Computed values

crystal  symmetry  functional  result
C4H8Cl4NOP  P2_1/c  r2SCAN+rVV10  zz component of the N electric-field-gradient tensor in its principal axis system -11.1 ×10²¹ V/m²; (Vxx − Vyy)/Vzz at the N site 0.05; absolute value of eQV_zz/h at the nitrogen nucleus 5.47 MHz; highest ν_NQR(N) 4.17 MHz
La2PtAl3  P63/mmc  DFT (r2SCAN)  zz component of the La electric-field-gradient tensor in its principal axis system 19.9 ×10²¹ V/m²; (Vxx − Vyy)/Vzz at the La site 0.00; absolute value of eQV_zz/h at the lanthanum nucleus 99.3 MHz; highest ν_NQR(La) 21.3 MHz; zz component of the Al electric-field-gradient tensor in its principal axis system -1.47 ×10²¹ V/m²; (Vxx − Vyy)/Vzz at the Al site 0.76